Calculated properties

Task: estimate the r2SCAN result for SrAg₂S₂ (#141).
Answer: shear modulus of elasticity 17.6 GPa, modulus of elasticity 46.4 GPa, Poisson ratio (ν) 0.32, mass density 5.11 g/cm^3, hydrostatic bulk modulus 40.7 GPa and universal anisotropy index (5G_V/GR + KV/KR − 6) 1.1

Task: estimate the r2SCAN result for Ca₂PdGa₃Al₄ (#115).
Answer: real relative permittivity (n² − k²) at 633 nm 7.6 and ε″(633 nm) 19

Task: estimate the r2SCAN result for CsPtH₂F₈ (#2).
Answer: energy above the ground-state hull 17 meV per atom, cohesive energy Ec 3.34 eV atom⁻¹, mass density 4.05 g/cm^3 and DFT+SOC formation energy -1.854 eV atom⁻¹

Q: What does r2SCAN give for TiTaMoRh (#216)?
A: The bare Drude plasma energy is 3.93 eV, the lowest plasmon frequency is 10.58 eV, the total solar absorptance of an opaque surface is 38 %, the T_vis of a 10 nm film is 8 % and the mean imaginary part of the interband dielectric function from 800 to 2500 nm is 40.

Q: What does r2SCAN give for La3Pd4Ge2 (C2/m)?
A: The CIELAB lightness is 74, the a* is 7, the CIE b* is 3 and the chroma in the CIE L*a*b* colour space is 8.

Q: What does r2SCAN give for Ti₂Ni₁₂P₇ (#174)?
A: The ΔHf is -0.70 eV atom⁻¹.

Task: estimate the r2SCAN+rVV10 result for C₂₆H₂₄CuF₂N₄O₈ (#2).
Answer: volume 9.6 Å^3/atom

Q: What does r2SCAN give for W₂Mo (#164)?
A: The compression modulus is 304 GPa.

Q: What does r2SCAN give for Ni₂ZnGa (#123)?
A: The second-order elastic constant C11 is 178 GPa, the second-order elastic constant C12 is 172 GPa, the second-order elastic constant C13 is 167 GPa, the second-order elastic constant C33 is 184 GPa, the second-order elastic constant C44 is 112 GPa and the second-order elastic constant C66 is 114 GPa.

Q: What does r2SCAN+rVV10 give for TaBSe (R-3m)?
A: The compression modulus is 79 GPa.

Task: estimate the r2SCAN result for La₈Ru₂C (#12).
Answer: La 5d PDOS per atom integrated over occupied states 2.1, occupied La 5d band center relative to the Fermi level -1.45 eV, La 4f PDOS per atom integrated over occupied states 0.2, occupied La 4f band center relative to the Fermi level -1.45 eV, Ru 4d PDOS per atom integrated over occupied states 7.4 and occupied Ru 4d band center relative to the Fermi level -2.05 eV

Task: estimate the r2SCAN result for Sc₂Hf₄C₃S₃ (#15).
Answer: ρλ figure of merit along the worst transport axis 133 ×10⁻¹⁶ Ω m²